Calculated properties

| crystal | space group | case | method | remark | result |
|---|---|---|---|---|---|
| gallium nitride | - | Mn_{Ga}–Cd_{Ga} pair, charge state +1, S = 1, approximately Cs symmetry | DD-PBE0 on HSE06 geometries | - | total spin population on the Cd atoms 0.01 electrons; total spin population on the Ga atoms 0.10 electrons; total spin population on the Mn atoms 2.06 electrons; total spin population on the N atoms -0.17 electrons |
| amorphous indium gallium zinc oxide with an atomic ratio of In:Ga:Zn = 10:1:1 | - | O atom (bonded to 4 In; 3.78 Å from the defect) at interstitial H (charge -1; as a hydroxyl; nearest metals In at 2.6 Å, In at 2.6 Å, In at 2.8 Å, In at 2.9 Å and Zn at 2.9 Å) | HSE06 on r2SCAN geometries | such values missed their lab check; a learned potential made the glass; metals trap two of the electrons, and in HSE06 such forms are almost never as stable as charge +1; includes a lasting rearrangement of the glass | C_Q (e²qQ/h) of ¹⁷O -2.11 MHz |
| interfacial Ga in the Mo(110)/SiO2(0001) coincidence interface (crystalline SiO2, α-quartz structure, O-terminated) | - | interfacial solute density of one atom per 1.19 nm², 17:6 surface cells in coincidence at 4.7°, SiO2 side strained by -0.9% and -4.3% | r2SCAN meta-GGA | not checked against measurements; an idealized interface, with no sites tried inside the SiO2; the partner has distorted; the conductor would break within itself first; the fracture surfaces are metastable; the bare oxygen-rich face may have a lower form | solute free-surface segregation energy, Mo fracture surface vs bulk Mo substitutional site (negative if favourable) -2.79 eV |
| uncovered (110) face of molybdenum | - | band of the symmetric N-H stretch of NH2 bonded to two Mo (one mode per cell) at the reacting site before the step NH2* → NH* + H* (earlier: NH2 is adsorbed alone), A_cell = 1.1 nm² | r2SCAN+rVV10 | not checked against measurements | surface-normal component of the infrared intensity per cell 1.7 km/mol |
| NiSi(010) slab with one S atom substituted at the Si site 1.6 Å below its Ni/Si-terminated surface | - | axis convention b < a < c | BEEF-vdW on rescaled rev-vdW-DF2 geometries | the same calculation in rev-vdW-DF2 missed its lab check on pure metals; metastable, as the impurity lies lower away from the site | substitution energy ΔE_sub (S reservoir: H2S gas minus H2, Si reservoir: solid Si) 0.92 eV; energy change on moving the impurity to this site from an equivalent site 5.0 Å below the surface -0.15 eV |
| the third transition state in the aqueous cleavage of the Si-N bond of Si(CH3)(NH2)2-NHSiH3 (a cluster model of SiCN) by F⁻ with NH4⁺ | - | 3 further explicit waters, etchant at 1 mol/L, its parts already together, associative path; at this point: H transfer | ωB97M-V/SMD//B3LYP-D4 | - | WBI of the Si–N bond to the leaving group 0.48; intrinsic atomic orbital (IAO) charge on the Si center 1.67 e; IAO atomic charge on the departing N atom -1.07 e |
| clean p(2×2)-reconstructed Ge(100) surface with asymmetric (buckled) dimers after uptake of 9.4 S atoms/nm² | - | A = 1.28 nm² per surface cell | r2SCAN+rVV10 | a rebuilt layer, which a real surface needn't reach | mean net Bader charge before modification, lifted surface Ge atoms bonded to 3 added S atoms 0.03 e; mean Bader charge after the modification, lifted surface Ge bonded to 3 S of the added atoms 0.92 e |
| gas-phase dissociative electron attachment e⁻ + Co(acac)(C2H4) → Co(acac)⁻ + C2H4 | - | acac: acetylacetonato | r2SCAN-D4//ωB97X-D3(BJ) | not checked against measurements | E_th (thermochemical, 0 K) 1.42 eV |
| initially bare (110)-oriented rutile SnO2 after replacement of 1.6 × 10¹⁴ O atoms/cm² with 2 Br per atom removed | - | A = 1.29 nm² per surface cell | r2SCAN+rVV10 | from a provisional projection; sensitive to the slab's thickness | avg. ICOHP (Sn–O back bonds, intact), before modification, surface Sn binding 1 added Br -4.54 eV; avg. ICOHP (Sn–O back bonds, intact), after modification, surface Sn bound to 1 added Br -4.55 eV |
| Ta3N5 | Cmcm | Ce on Ta's site, on the 4c site with 6 N neighbours at a mean 2.08 Å | r2SCAN meta-GGA | this charge state isn't settled | Bader charge of the Ce atom in charge state +3 2.21 e; Bader charge of the Ce atom in charge state +2 2.20 e; Bader charge of the Ce atom in charge state -1 2.14 e |
| perovskite SrZrO3 with 1 Al for Zr and 1 Ta for Zr in 8 formula units | - | lowest arrangement found, stress-free, space group P-1, pseudocubic axes a ≤ b ≤ c | PBEsol on r2SCAN+rVV10 geometries | not checked against measurements | average a-axis dynamical effective charge of strontium 2.54 e; bb component of the Born effective charge tensor averaged over Sr sites 2.54 e; mean strontium Born dynamical charge along c 2.52 e; average a-axis dynamical effective charge of zirconium 5.83 e; bb component of the Born effective charge tensor averaged over Zr sites 5.84 e; mean zirconium Born dynamical charge along c 5.98 e |
| gaseous Ir(EtCp)(CO)2 | - | name: dicarbonyl(ethylcyclopentadienyl)iridium | binary-encounter-Bethe (BEB) theory on G0W0 levels//ωB97X-D3(BJ) | not checked against measurements | maximum total EI cross section 30.2 Å²; electron kinetic energy at the ionisation cross-section peak (E_peak) 76 eV |
| reaction Sc(MeCp)3(g) + SiH2Cl2(g) → ScSi(s) + 3 cyclo[C(CH2)CHCHCHCH](g) + 3/2 H2(g) + 2 HCl(g) | - | - | r2SCAN+rVV10//rev-vdW-DF2 | this method missed its lab check, putting depositions too far uphill | electronic energy change of the reaction, ΔE 7.77 eV; ΔG_rxn (200 °C, each gas at 1 bar) 4.25 eV; ΔG_rxn (300 °C, each gas at 1 bar) 3.63 eV; ΔG_rxn (400 °C, each gas at 1 bar) 3.01 eV |
| aluminum nitride | - | S_{N}–Hf_{Al} pair, charge 0, spin 1, about C3v symmetry, nucleus: Al with 4 N at 1.84 to 1.91 Å, 3.2 Å from the atom with the most spin, mean of 6 alike | HSE06 hybrid DFT | the sign means little, as η is near 1 | e²qQ/h of ²⁷Al -3.50 MHz; EFG asymmetry parameter η 0.90 |
| α-cristobalite SiO2(101) with 4.9 single silanols per nm² | - | band of the O-H stretch of hydrogen-bonded OH bonded to Si (one mode per cell) at the reacting site before the step O-Hf(C5H5)2Cl* + H2O → O-Hf(C5H5)2(OH)* + HCl (earlier: HfCp2Cl2 binds at O-H and loses Cl as HCl), 1.6 nm² cell | GGA-PBEsol | not checked against measurements; rough, from few k-points | infrared intensity per cell, sum of the two in-plane polarizations 900 km/mol |
| diamond cubic Si | Fd-3m | Zn on Si's site next to interstitial Cr, in its lowest form at each charge | HSE06 hybrid DFT | - | minimum eigenvalue of the elastic dipole tensor P(q = +1), electron chemical potential at the VBM (positive for a defect that expands the host) 3.2 eV; median eigenvalue of P_ij for q = +1 and E_F = E_v (positive = lattice expansion) 3.2 eV; P_max(q = +1, E_F = E_VBM), largest eigenvalue of the elastic dipole tensor (positive = expansion) 11.6 eV |